DFT results

La$_3$Ga$_3$Al$_2$ [Cmcm]
functional: r2SCAN meta-GGA
mean Bader basin volume (La): 25.7 Å³
mean Bader basin volume (Ga): 29.9 Å³
mean Bader basin volume (Al): 19.0 Å³

Zr$_3$Ir$_2$CuZnGa$_2$ [Amm2]
functional: r2SCAN meta-GGA
electrons per atom (filled shells, Zr 4d): 3.1
band centre from the Fermi level (filled shells, Zr 4d): -2.67 eV
electrons per atom (filled shells, Ir 5d): 8.0
band centre from the Fermi level (filled shells, Ir 5d): -3.21 eV
electrons per atom (filled shells, Cu 3d): 9.7
band centre from the Fermi level (filled shells, Cu 3d): -3.60 eV

C$_6$H$_8$Cl$_2$CuN$_4$ [P-1]
functional: r2SCAN+rVV10
field gradient Vzz (Cu): -11.3 ×10²¹ V/m²
field gradient's asymmetry (Cu): 0.08
quadrupole coupling size (Cu): 60.3 MHz
highest NQR line (Cu): 30.2 MHz

ZnBeTe$_2$ [I-42d]
functional: r2SCAN+rVV10
bulk over shear modulus: 1.72
longitudinal sound speed: 4.29 km/s
transverse sound speed: 2.46 km/s
mean sound speed: 2.73 km/s
Debye temperature: 278 K
minimum lattice thermal conductivity: 0.60 W/(m K)

CuRuTaO$_6$ [Pc]
functional: r2SCAN+U
volume: 11.0 Å³ per atom

CaBi$_2$Ta$_2$O$_9$ [C2/m]
functional: r2SCAN meta-GGA
distance to the next valence band: 0.01 eV

Mg$_4$AgIn$_2$ [Cmmm]
functional: r2SCAN meta-GGA
volume: 22.6 Å³ per atom

BCuPt₃ [C2/m, No. 12]
functional: r2SCAN meta-GGA
mean Bader basin volume (Pt): 17.0 Å³
mean Bader basin volume (Cu): 12.5 Å³
mean Bader basin volume (B): 5.7 Å³

Cr$_4$Rh$_7$Pt [P-1]
functional: r2SCAN meta-GGA
net moment: 0.00 μB per atom

K$_2$HgNpO$_6$ [C2/m]
functional: r2SCAN meta-GGA
energy of formation: -1.87 eV per atom

NiPNO$_5$ [Pmn2$_1$]
functional: r2SCAN+U+rVV10
largest spin moment within a sphere: 1.66 μB
best other order less best altermagnet: -0.7 meV per magnetic atom

Mn5Si3 [Cmmm]
functional: r2SCAN meta-GGA
elastic constant (C44): 114 GPa
elastic constant (C55): 112 GPa
elastic constant (C66): 102 GPa

HfPd$_2$Cu [P4/mmm]
functional: r2SCAN meta-GGA
mean Bader charge (Hf): 1.78 e
mean Bader charge (Pd): -0.89 e
mean Bader charge (Cu): -0.01 e

CaFeO$_3$ [R-3c]
functional: r2SCAN+U
volume: 10.7 Å³ per atom

V$_6$WCr$_2$ [P-1]
functional: r2SCAN meta-GGA
field gradient Vzz (W): 2.62 ×10²¹ V/m²
field gradient's asymmetry (W): 0.88
field gradient Vzz (Cr): -0.55 ×10²¹ V/m²
field gradient's asymmetry (Cr): 0.93
quadrupole coupling size (Cr): 1.99 MHz
highest NQR line (Cr): 1.13 MHz

hemihedrite (Pb$_{10}$ZnCr$_6$Si$_2$O$_{32}$F$_2$)
functional: r2SCAN meta-GGA
mean Bader charge (Pb): 1.53 e
mean Bader charge (Zn): 1.47 e
mean Bader charge (Cr): 2.17 e
mean Bader charge (Si): 3.30 e
mean Bader charge (O): -1.09 e
mean Bader charge (F): -0.76 e

ZrPd$_2$Zn [Fm-3m]
functional: r2SCAN meta-GGA
bulk modulus: 156 GPa

Ag2MnSiSe4 [Pmn21]
functional: r2SCAN+rVV10
nearest neighbours (Si–Se): 2.27 Å
nearest neighbours (Mn–Se): 2.50 Å
nearest neighbours (Ag–Se): 2.59 Å

BaFe4Sb2O12 [I4/m]
functional: r2SCAN+U
hole mass (in the ab plane): 5.3 m_e
hole mass (along c): 6.3 m_e

La$_6$Ir$_3$Sn [P2$_1$/m]
functional: r2SCAN meta-GGA
field gradient Vzz (Sn): 4.09 ×10²¹ V/m²
field gradient's asymmetry (Sn): 0.33

YScIn2 [P4/mmm]
functional: r2SCAN meta-GGA
reflectance (450 nm): 51 %
reflectance (550 nm): 51 %
reflectance (633 nm): 48 %
reflectance (650 nm): 47 %

CsKPuCl6 [P-31c]
functional: r2SCAN+rVV10
sizes of spin moments (with spin-orbit coupling, Pu): 3.67 μB
net spin moment (with spin-orbit coupling): 3.86 μB per formula unit

TaNb$_3$Mo [Cm]
functional: r2SCAN meta-GGA
field gradient Vzz (Ta): 4.44 ×10²¹ V/m²
field gradient's asymmetry (Ta): 0.89
quadrupole coupling size (Ta): 340 MHz
highest NQR line (Ta): 66.7 MHz
field gradient Vzz (Mo): -1.05 ×10²¹ V/m²
field gradient's asymmetry (Mo): 0.15

Ce$_2$CmN$_3$ [Immm]
functional: r2SCAN meta-GGA
calculated band gap with spin-orbit coupling: 0.00 eV